bare rutile TiO2(110), surface Ti atom (bonded to 5 O, and to O of the adsorbate; 1.3 Å below the adsorbate-free surface's top heavy atom; one of 2 alike) beside reacted acetic acid (split into C2H3O2 (on Ti) and H (on O)), coverage 0.87 per nm² by PBEsol ΔSCF on r2SCAN+rVV10 geometries (remark: its calibration, in a metal, may not carry over; other products may be lower; less sure, as electrons probably drifted into a level that the hole pulls down; less sure for a transition metal in a compound) -> binding energy E_b of the titanium 2p3/2 level with respect to the vacuum level of the surface without adsorbates (calibrated to one measured line) 463.48 eV
bare, unpassivated (100) TiN, surface Ti atom (bonded to 5 N, and to C of the adsorbate; 0.1 Å below the adsorbate-free surface's top heavy atom; one of 4 alike) beside intact adsorbed CoCp(CO)2, θ = 0.86 nm⁻² by r2SCAN ΔSCF on r2SCAN+rVV10 geometries (remark: its lab check passed, but had no case like this; partly dissociated, with a bond stretched by over 18%; its calibration, in a metal, may not carry over) -> Ti 2p3/2 core-level binding energy (CLBE, Fermi-level reference, aligned to one measured peak) 454.91 eV